{"compound": "PtI2Br", "space_group": "C2/c", "system": "(001)-plane biaxial strain: +1%", "method": "r2SCAN0", "computed minimum direct band gap [eV]": 1.849}
{"compound": "SrLa2Te2F4", "space_group": "I4/mmm", "system": "+2% strain along [001], no Poisson relaxation", "method": "HSE06", "computed minimum direct band gap [eV]": 1.421}
{"compound": "PbCdSeTe", "space_group": "P-4m2", "method": "PBEsol", "computed minimum direct band gap [eV]": 0.803}
{"compound": "C9H5N", "space_group": "P-1", "system": "at 2 GPa", "method": "r2SCAN+D4", "computed minimum direct band gap [eV]": 3.061}